Calculated properties

PrPaO₄ [C2/m] by DFT-r2SCAN => energy of formation -3.9 eV per atom
CaZrP₂ [I4₁/amd] by DFT-r2SCAN => energy of formation -1.4 eV per atom
barium indate [Pbam] by DFT-r2SCAN => energy of formation -2.3 eV per atom
Na2CuAl4Si2 [I4/mmm] by DFT-r2SCAN => energy of formation -0.2 eV per atom
Ca₅Bi₂Mg₂TeI₆ [P3m1] by DFT-HSE06 => energy of formation -1.5 eV per atom
Ba₂La₂Zn₁₃ [R-3m] by r2SCAN+rVV10 => energy of formation -0.2 eV per atom
Ru₂ZrGe [Fm-3m] by DFT-HSE06 => energy of formation -0.9 eV per atom
Pt3Ga2Te2 [R-3m] by DFT-PBEsol => energy of formation -0.4 eV per atom
Na3Y4AgSe4S4 [Cm] by DFT-r2SCAN => energy of formation -1.9 eV per atom
CuTcO4 [P-1] by DFT-r2SCAN => energy of formation -1.3 eV per atom
HfTa₂B₂C₂ [R-3m] by DFT-r2SCAN => energy of formation -0.9 eV per atom
SbAsO4 [P21/m] by r2SCAN+D4 => energy of formation -1.4 eV per atom
ScH₂I [P-3m1] by DFT-r2SCAN => energy of formation -0.8 eV per atom
ThCo3 [Cmcm] by DFT-r2SCAN => energy of formation 0.1 eV per atom
ZnGa₁₄GeN₁₆ [P-4m2] by HSEsol => energy of formation -0.6 eV per atom
BaBiTe₂F [P2₁/m] by vdW-DF3-opt2 => energy of formation -1.7 eV per atom